According to RPBE-D3(0) on r2SCAN+rVV10 geometries, one He atom on free-standing monolayer h-BN with a divacancy (at the penetration transition state) has a largest antiparallel local magnetic moment (magnitude, within the PAW sphere) of 0.61 μB and a largest local magnetic moment (magnitude, within the PAW sphere) of 0.61 μB.

According to HSE06-D3(BJ) on r2SCAN+rVV10 geometries, a single HCl molecule on free-standing graphene with a 6-atom ring vacancy (bond-broken, chemisorbed state) (remark: one such state, which may not be the lowest) has a largest antiparallel local magnetic moment (magnitude, within the PAW sphere) of 0.55 μB and a largest local magnetic moment (magnitude, within the PAW sphere) of 0.56 μB.